Computed values

adsorbate-free Ge(001)-(2×1), neutral S atom on Ge's site, 1.28 nm² cell
functional: r2SCAN+rVV10
average sulfur–host bond length in the first atomic layer of the surface: 2.43 Å
average bond length between S in the second atomic layer and its host neighbors: 2.49 Å
mean bond length of S to its host neighbors in the third layer, inter-row site: 2.42 Å
mean S–host bond length at a layer-3 site under a dimer row: 2.47 Å
average bond length between a S atom in the sixth atomic layer and its host neighbors: 2.53 Å
average S bond length to host neighbours, layer 9: 2.53 Å